chalcopyrite ZnSiP2 by HSE06 -> net moment 0.00 μB per atom
Ir8FeNi7La16O48 (P-1) by r²SCAN+U (remark: the magnetic order is undecided) -> net moment 0.03 μB per atom
ζ-Sn3Cu10 (P63/m) by r²SCAN+rVV10 -> net moment 0.00 μB per atom
BiNiLaO (P4/nmm) by r²SCAN -> net moment 0.00 μB per atom
LaOS (Cmce) by r²SCAN -> net moment 0.00 μB per atom
Co3Pd5 (P4/mmm) by r²SCAN -> net moment 0.98 μB per atom
La8TiIr24Ga15 (Cmm2) by r²SCAN -> net moment 0.00 μB per atom
TaZnO4 (P-1) by r²SCAN+rVV10 -> net moment 0.00 μB per atom
KGdC2O6 (C2/c) by r²SCAN+rVV10 (remark: the magnetic order is undecided) -> net moment 0.00 μB per atom
MgCdSi2P4 (I-4) by HSE06 -> net moment 0.00 μB per atom
K2Mn2C12O12·2H2O (P21/c) by r²SCAN -> net moment 0.00 μB per atom
EuGe2-type CaSi2 by rev-vdW-DF2 -> net moment 0.00 μB per atom